{"formula": "amorphous InGaZnO4 (a-InGaZnO4)", "case": "In atom (bonded to 6 O; 3.65 Å from the defect) at an O vacancy holding two H (charge 0; as two H on metals; the missing O was bonded to 3 In and 1 Zn; nearest metals In at 2.1 Å, In at 2.3 Å, Zn at 2.3 Å, In at 2.4 Å and Zn at 2.9 Å)", "xc": "LAK on r2SCAN geometries", "remark": "such values missed their lab check, which had only other elements; a learned potential made the glass; includes a lasting rearrangement of the glass", "¹¹⁵In C_Q [MHz]": -326}